formula, case, method, remark, result
bilayer of GaSe-type In2SSe (S-In-In-Se from the bottom) on InSe in AbbA BccB stacking, "bottom-up stacking notation, uppercase anions, strained into a commensurate 1×1 cell", rev-vdW-DF2, not checked against measurements, electrostatic potential step (vacuum above minus below) 163.5 mV; interlayer shear mode of rigid layers 14.0 cm-1; interlayer breathing mode of rigid layers 23.8 cm-1
bilayer of α-In2Se3-type In2S3 (fourfold side down) midway between AbBcA BaAcB and AbBcA CbBaC stacking, "stacking listed bottom to top, anions in uppercase", HSE06-D3(BJ) on r²SCAN+rVV10 geometries, "not checked against measurements; a layer's own planes slip at some shifts, so it may keep its form only by symmetry", electrostatic potential step (vacuum above minus below) -3376.8 mV
"stack of α-In2Se3-type Ga2Se3 (fourfold side down), α-In2Se3-type Ga2Se3 (fourfold side up) and α-In2Se3-type Ga2Se3 (fourfold side up) (bottom to top) in AbBcA BaCcB CbAaC stacking", "stacking listed bottom to top, anions in uppercase", LDA, "not checked against measurements; rough, as the gap is nearly or fully closed", electrostatic potential step (vacuum above minus below) 896.2 mV; out-of-plane 2D polarization (positive upward) 7.935 pC/m
a parallel bilayer of PtS2 on H-MoTe2 in AbA CaB stacking, "sites lettered from the bottom, anions in capitals, strained to a common lattice", optB86b-vdW, not checked against measurements, electrostatic potential step (vacuum above minus below) -270.2 mV; interlayer shear mode of rigid layers 16.1 cm-1; interlayer breathing mode of rigid layers 26.9 cm-1
parallel bilayer of SnS2 on HfS2 midway between AbC AbC and AbC BcA stacking, "bottom-up stacking notation, uppercase anions, strained into a commensurate 1×1 cell", HSE06-D3(BJ) on r²SCAN+rVV10 geometries, not checked against measurements, electrostatic potential step (vacuum above minus below) -12.0 mV
a 3-layer stack of BN in Ab Bc Cb stacking, "sites lettered from the bottom, anions in capitals", HSE06-D3(BJ) on r²SCAN+rVV10 geometries, not checked against measurements, electrostatic potential step (vacuum above minus below) 112.9 mV; out-of-plane 2D polarization (positive upward) 1.000 pC/m
5-layer stack of MoS2 in AbA BcB CaC AbA CaC stacking, "stacking listed bottom to top, anions in uppercase", HSE06-D3(BJ) on r²SCAN+rVV10 geometries, not checked against measurements, electrostatic potential step (vacuum above minus below) -103.3 mV; out-of-plane 2D polarization (positive upward) -0.915 pC/m
bilayer of WSSe (S-W-Se from the bottom) on MoSSe (Se-Mo-S from the bottom) in AbA AcA stacking, "bottom-up stacking notation, uppercase anions, strained into a commensurate 1×1 cell", optB86b-vdW, not checked against measurements, electrostatic potential step (vacuum above minus below) -3.8 mV
bilayer of WSSe (S-W-Se from the bottom) in AbA AcA stacking, "stacking listed bottom to top, anions in uppercase", optB86b-vdW, not checked against measurements, electrostatic potential step (vacuum above minus below) 1408.2 mV
"H-WSTe on WSe2 (bilayer, AbA BaB, Te-W-S bottom to top)", "bottom-up stacking notation, uppercase anions, strained into a commensurate 1×1 cell", HSE06-D3(BJ) on r²SCAN+rVV10 geometries, not checked against measurements, electrostatic potential step (vacuum above minus below) -1447.0 mV
vdW bilayer of InSe with zero twist angle and AbbA BccB stacking, "biaxial strain of +1%, stacking sequence read from the bottom up, capital letters denote anions", rev-vdW-DF2, not checked against measurements, electrostatic potential step (vacuum above minus below) -3.8 mV; interlayer shear mode of rigid layers 13.4 cm-1; interlayer breathing mode of rigid layers 23.4 cm-1; mean electrostatic potential at the upper layer's atoms minus the lower's -4.8 mV
an antiparallel bilayer of SnS2 on H-MoTe2 midway between AbA BaC and AbA CbA stacking, "sites lettered from the bottom, anions in capitals, strained to a common lattice", rev-vdW-DF2, "not checked against measurements; rough, as the gap is nearly or fully closed", electrostatic potential step (vacuum above minus below) -244.9 mV
R-stacked bilayer H-MoTe2 in the AbA BcB configuration, "stacking listed bottom to top, anions in uppercase", HSE06-D3(BJ) on r²SCAN+rVV10 geometries, not checked against measurements, electrostatic potential step (vacuum above minus below) -51.1 mV
an antiparallel bilayer of SnS2 on ZrS2 in AbC CbA stacking, "sites lettered from the bottom, anions in capitals, strained to a common lattice", HSE06-D3(BJ) on r²SCAN+rVV10 geometries, not checked against measurements, electrostatic potential step (vacuum above minus below) 63.5 mV
"bilayer SnSe2 (antiparallel, AbC AcB stacking)", "stacking listed bottom to top, anions in uppercase", rev-vdW-DF2, not checked against measurements, electrostatic potential step (vacuum above minus below) 31.6 mV; interlayer shear mode of rigid layers 18.7 cm-1; interlayer breathing mode of rigid layers 27.2 cm-1; mean electrostatic potential at the upper layer's atoms minus the lower's 36.3 mV
5-layer stack of WS2 in AbA BcB CaC BcB CaC stacking, "stacking listed bottom to top, anions in uppercase", HSE06-D3(BJ) on r²SCAN+rVV10 geometries, not checked against measurements, electrostatic potential step (vacuum above minus below) -96.7 mV; out-of-plane 2D polarization (positive upward) -0.856 pC/m
antiparallel bilayer of WS2 on MoS2 midway between AbA BaB and AbA CbC stacking, "bottom-up stacking notation, uppercase anions, strained into a commensurate 1×1 cell", HSE06-D3(BJ) on r²SCAN+rVV10 geometries, not checked against measurements, electrostatic potential step (vacuum above minus below) 19.7 mV
AbA CaC AcA CaC AbA polytype of 5-layer WSe2, "stacking listed bottom to top, anions in uppercase", HSE06-D3(BJ) on r²SCAN+rVV10 geometries, not checked against measurements, electrostatic potential step (vacuum above minus below) 0.0 mV; out-of-plane 2D polarization (positive upward) 0.000 pC/m
antiparallel bilayer of boron phosphide on WS2 in AbA Cb stacking, "bottom-up stacking notation, uppercase anions, strained into a commensurate 1×1 cell", HSE06-D3(BJ) on r²SCAN+rVV10 geometries, not checked against measurements, electrostatic potential step (vacuum above minus below) 178.0 mV
parallel-stacked PtSe2 (top)/GaSe (bottom) bilayer in the AbbA CaB configuration, "bottom-up stacking notation, uppercase anions, strained into a commensurate 1×1 cell", optB86b-vdW, not checked against measurements, electrostatic potential step (vacuum above minus below) -115.1 mV; interlayer shear mode of rigid layers 14.6 cm-1; interlayer breathing mode of rigid layers 25.4 cm-1
antiparallel bilayer of GaSe-type AlTe on InSe in AbbA AccA stacking, "bottom-up stacking notation, uppercase anions, strained into a commensurate 1×1 cell", HSE06-D3(BJ) on r²SCAN+rVV10 geometries, not checked against measurements, electrostatic potential step (vacuum above minus below) 41.1 mV
WSe2 (bottom)/WSSe (top) bilayer with stacking sequence AbA BcB and S-W-Se planes in ascending order, "bottom-up stacking notation, uppercase anions, strained into a commensurate 1×1 cell", optB86b-vdW, not checked against measurements, electrostatic potential step (vacuum above minus below) 573.9 mV; interlayer shear mode of rigid layers 16.4 cm-1; interlayer breathing mode of rigid layers 26.5 cm-1
"stack of α-In2Se3 (fourfold side down), α-In2Se3 (fourfold side down) and α-In2Se3 (fourfold side up) (bottom to top) in AbBcA CaAbC BaCcB stacking", "stacking listed bottom to top, anions in uppercase", HSE06-D3(BJ) on r²SCAN+rVV10 geometries, "not checked against measurements; rough, as the gap is nearly or fully closed", electrostatic potential step (vacuum above minus below) -1389.5 mV; out-of-plane 2D polarization (positive upward) -12.303 pC/m
an antiparallel bilayer of CdI2-type ZnCl2 on H-MoTe2 in AbA BaC stacking, "sites lettered from the bottom, anions in capitals, strained to a common lattice", HSE06-D3(BJ) on r²SCAN+rVV10 geometries, not checked against measurements, electrostatic potential step (vacuum above minus below) 120.4 mV
parallel bilayer of CdI2-type PbCl2 on InSe in AbbA BcA stacking, "bottom-up stacking notation, uppercase anions, strained into a commensurate 1×1 cell", HSE06-D3(BJ) on r²SCAN+rVV10 geometries, not checked against measurements, electrostatic potential step (vacuum above minus below) 84.4 mV
"bilayer SnS2 (antiparallel, AbC AcB stacking)", "8 GPa out-of-plane compression, bottom-to-top site notation, anions capitalized", HSE06-D3(BJ) on r²SCAN+rVV10 geometries, not checked against measurements, electrostatic potential step (vacuum above minus below) 73.9 mV
an antiparallel bilayer of PtSe2 in AbC AcB stacking, "at +2% biaxial strain, sites lettered from the bottom, anions in capitals", optB86b-vdW, not checked against measurements, electrostatic potential step (vacuum above minus below) 83.8 mV; interlayer shear mode of rigid layers 18.5 cm-1; interlayer breathing mode of rigid layers 29.2 cm-1; mean electrostatic potential at the upper layer's atoms minus the lower's 70.5 mV
antiparallel bilayer of MgCl2 on H-MoTe2 midway between AbA BaC and AbA CbA stacking, "bottom-up stacking notation, uppercase anions, strained into a commensurate 1×1 cell", HSE06-D3(BJ) on r²SCAN+rVV10 geometries, not checked against measurements, electrostatic potential step (vacuum above minus below) 129.4 mV
a bilayer of α-In2Se3-type Ga2S3 (fourfold side down) in AbBcA BcCaB stacking, "sites lettered from the bottom, anions in capitals", r²SCAN+rVV10, not checked against measurements, electrostatic potential step (vacuum above minus below) -3141.0 mV; electron transfer from the lower layer to the upper -1.29 ×10¹² cm⁻²
bilayer of GaSe-type Ga2SSe (Se-Ga-Ga-S from the bottom) on H-MoTe2 in AbA BccB stacking, "bottom-up stacking notation, uppercase anions, strained into a commensurate 1×1 cell", optB86b-vdW, not checked against measurements, electrostatic potential step (vacuum above minus below) -245.5 mV; interlayer shear mode of rigid layers 15.3 cm-1; interlayer breathing mode of rigid layers 26.0 cm-1
3-layer stack of MoSi2N4 in AbBcBbA CaAbAaC AcCbCcA stacking, "stacking listed bottom to top, anions in uppercase", HSE06-D3(BJ) on r²SCAN+rVV10 geometries, not checked against measurements, electrostatic potential step (vacuum above minus below) -125.8 mV; out-of-plane 2D polarization (positive upward) -1.114 pC/m
antiparallel bilayer of PtS2 on GaS midway between AbbA BaC and AbbA CbA stacking, "bottom-up stacking notation, uppercase anions, strained into a commensurate 1×1 cell", rev-vdW-DF2, not checked against measurements, electrostatic potential step (vacuum above minus below) -146.0 mV